We ran transition-state theory on optB88-vdW//r2SCAN+rVV10 on the reaction RuO4 → RuO3* + O* at a full inhibitor layer of (dimethylamino)dimethyl(octyl)silane (bound by SiMe2(nOct)(NMe2) → SiC12H28N* + ½ H2; 1.9 per nm²) on bare Ru(0001) surface (in-plane cell area 1.57 nm², pressure of the gas 10 Pa) (remark: not checked against measurements; an unconfirmed saddle; its electronic state is in doubt; with estimated vibrations) and found that its common logarithm of the rate coefficient for the reverse process (per second) at 250 °C is 11.7.
When the reaction Ru(cymene)(chd) → Ru(cymene)* + chd* (Ru(cymene)(chd) = (1,3-cyclohexadiene)(p-cymene)ruthenium) at a full inhibitor layer of bis(dimethylamino)dimethylsilane (bound by SiMe2(NMe2)2 → SiC4H12N* + C2H6N*; 1.1 per nm²) on bare TiN(100) surface (in-plane cell area 1.78 nm², pressure of the gas 10 Pa) is calculated with transition-state theory on r2SCAN+rVV10 (remark: not checked against measurements; a by-product's leaving isn't counted; a spectator ligand has slipped on or left its metal; an unconfirmed saddle; other bonds change too; the product can fall back, so it assumes a further step that takes 1 s; with estimated vibrations), the log10(net TOF / s⁻¹) at 150 °C, without competing reactions is -18.9, the log10(net TOF / s⁻¹) at 250 °C, without competing reactions is -16.5 and the log10(net TOF / s⁻¹) at 350 °C, without competing reactions is -16.0.
When MoO2Cl2 adsorbed on a full inhibitor layer of ethanol (bound by EtOH + OH* → C2H5O* + H2O; 5.9 per nm²), less one molecule per cell, on amorphous HfO2 with 6.7 OH per nm² (1.19 nm² cell) is calculated with rev-vdW-DF2//r2SCAN+rVV10 (remark: not checked against measurements; one patch of a glass that a learned potential made), the adsorption energy for molecular (undissociated) adsorption, negative if favorable is -0.80 eV.
When the reaction O-[C5H10F3Si]* + MoCl5 → O-MoCl4* + [C5H10F3Si]Cl at a full inhibitor layer of (dimethylamino)dimethyl(3,3,3-trifluoropropyl)silane (bound by SiMe2(C2H4CF3)(NMe2) + H* → SiC5H10F3* + C2H7N; 2.1 per nm²), less one molecule per cell, on amorphous SiO2 with 4.1 OH per nm² (1.45 nm² cell, gas at 10 Pa) is calculated with transition-state theory on HSE06-D3(BJ)//r2SCAN+rVV10 (remark: not checked against measurements; one patch of a glass that a learned potential made; the slab has a lower form; with estimated vibrations), the log10(net TOF / s⁻¹) at 250 °C, without competing reactions is -15.1, the log10(net TOF / s⁻¹) at 400 °C, without competing reactions is -11.9 and the log10(net TOF / s⁻¹) at 550 °C, without competing reactions is -9.8.
When the reaction Hf(NMe2)4 → Hf(NMe2)3* + NMe2* (Hf(NMe2)4 = tetrakis(dimethylamido)hafnium) at a full inhibitor layer of 3-hexyne (bound by hexyne + H* → C6H11*; 2.7 per nm²), less one molecule per cell, on amorphous MoO3 with 4.1 OH per nm² (a model of molybdenum's native oxide) (1.46 nm² cell, gas at 10 Pa) is calculated with transition-state theory on optB88-vdW//r2SCAN+rVV10 (remark: not checked against measurements; a surface atom is drawn up, over an unknown barrier; from a constrained structure, not a true saddle; one patch of a glass that a learned potential made; with estimated vibrations), the log10[k(250 °C)/s⁻¹] for the adsorbed precursor state reacting is 8.1.
When Mo(CO)6 adsorbed on a full inhibitor layer of (dimethylamino)dimethyl(octyl)silane (bound by SiMe2(nOct)(NMe2) → SiC11H26N* + CH3*; 1.3 per nm²), less one molecule per cell, on bare W(110) surface (in-plane cell area 1.48 nm², pressure of the gas 10 Pa) is calculated with transition-state theory on r2SCAN+rVV10 (remark: not checked against measurements; with estimated vibrations), the log₁₀ of the equilibrium fractional surface coverage of the undissociated molecule at 250 °C, reactions excluded is -9.0.
We ran transition-state theory on optB88-vdW//r2SCAN+rVV10 on the reaction [C4H9S]* + Hf(NMe2)4 → NMe2* + [C4H9S]Hf(NMe2)3 (Hf(NMe2)4 = tetrakis(dimethylamido)hafnium) at a full inhibitor layer of butanethiol (bound by BuSH → C4H9S* + ½ H2; 5.0 per nm²) on (110) face of molybdenum with a half monolayer of atomic oxygen adsorbed in threefold hollow positions (2×1 periodicity) (in-plane cell area 1.82 nm², pressure of the gas 10 Pa) (remark: not checked against measurements; from a constrained structure, not a true saddle; with estimated vibrations) and found that its Arrhenius activation energy for reaction from the adsorbed state (250 °C) is 3.50 eV, its log10[k(250 °C)/s⁻¹] for the adsorbed precursor state reacting is -26.0 and its log10 γ (γ = reaction probability per collision) at 250 °C is -37.1.
We ran transition-state theory on rev-vdW-DF2//r2SCAN+rVV10 on the reaction [C2H3O2]* + HfCp(OMe)3 → OMe* + [C2H3O2]Hf(C5H5)(OMe)2* (HfCp(OMe)3 = (cyclopentadienyl)trimethoxohafnium) at a full inhibitor layer of acetic acid (bound by AcOH → C2H3O2* + ½ H2; 6.7 per nm²) on bare Cu(111) surface (in-plane cell area 1.48 nm², pressure of the gas 10 Pa) (remark: not checked against measurements; a higher saddle may lie on the way; a surface atom is drawn up, over an unknown barrier; from a constrained structure, not a true saddle; with estimated vibrations) and found that its log10[k(250 °C)/s⁻¹] for the adsorbed precursor state reacting is -10.1.
When the reaction Ru(EtCp)2 → C14H17Ru* + H* (by C-H scission, with the H going to the surface's N; Ru(EtCp)2 = bis(ethylcyclopentadienyl)ruthenium) on clean c-TaN(100), distorted (slab cell with a surface area of 1.54 nm²) is calculated with r2SCAN+rVV10 (remark: this method missed its lab check on barriers; a structure isn't fully relaxed; the ideal slab's distortion is peculiar to this cell), the activation energy Ea referenced to the adsorbed state is 1.34 eV and the TS energy relative to separated reactants is 0.15 eV.